First-principles data

Formula; Symmetry; Functional; Result; lab value
Mg2TiSnO6; R-3; r²SCAN; "density 4.80 g/cm³; energy above competing phases 15 meV/atom; cohesive energy 5.61 eV/atom"; -
Tl2Zn3F8; C2/m; r²SCAN; "density 5.94 g/cm³; energy above competing phases 32 meV/atom; cohesive energy 3.57 eV/atom"; -
InSiSe3; P-31m; r2SCAN+rVV10; "density 5.04 g/cm³; energy above competing phases -51 meV/atom; cohesive energy 3.72 eV/atom"; -
Ca7Ta8O27; R3m; HSE06; "density 6.32 g/cm³; energy above competing phases 76 meV/atom"; -
Li2C2; Immm; r²SCAN; "density 1.35 g/cm³; energy above competing phases 11 meV/atom; cohesive energy 4.67 eV/atom"; density = 1.31 g/cm³ (orthorhombic, X-ray)
FeNiGa6; Pmn21; r2SCAN+rVV10; "density 7.19 g/cm³; energy above competing phases 47 meV/atom; cohesive energy 3.65 eV/atom; states at Fermi level 0.22 per eV per atom"; -
MoSeS; P-6m2; r²SCAN; "density 5.62 g/cm³; energy above competing phases 15 meV/atom; cohesive energy 4.55 eV/atom"; -
Sc6Pd6CuAl16; Fm-3m; r²SCAN; "density 4.90 g/cm³; energy above competing phases 20 meV/atom; cohesive energy 4.50 eV/atom; states at Fermi level 0.41 per eV per atom"; -
Li2SnO3; P3112; r²SCAN; "density 5.23 g/cm³; energy above competing phases 8 meV/atom; cohesive energy 4.54 eV/atom"; Li2SnO3 (β, C2/c): density = 4.98 g/cm³ (single crystal, X-ray density, X-ray diffraction)
Mg2ZnB30C6N24; P-3; r²SCAN; "density 2.37 g/cm³; cohesive energy 6.60 eV/atom"; -
BaCu9Ge4; I4/mcm; r²SCAN; "density 8.08 g/cm³; energy above competing phases -11 meV/atom; cohesive energy 3.92 eV/atom; states at Fermi level 0.18 per eV per atom"; -
Pb4Sn11MoTe16; I4/mmm; r2SCAN+rVV10; "density 6.92 g/cm³; energy above competing phases 67 meV/atom; cohesive energy 3.26 eV/atom; states at Fermi level 0.10 per eV per atom"; -
LaMgGe; P4/nmm; r²SCAN; "density 5.26 g/cm³; cohesive energy 3.89 eV/atom; states at Fermi level 0.297 per eV per atom"; -
Al8AsP7; P2/m; r²SCAN; "density 2.52 g/cm³; cohesive energy 4.15 eV/atom"; -
ZnSnBiSb; R3m; r2SCAN+rVV10; "density 6.58 g/cm³; energy above competing phases 84 meV/atom; cohesive energy 2.58 eV/atom; states at Fermi level 0.15 per eV per atom"; -
Na3CuAl4O8; P1; r²SCAN; "density 3.22 g/cm³; energy above competing phases 59 meV/atom; cohesive energy 5.39 eV/atom"; -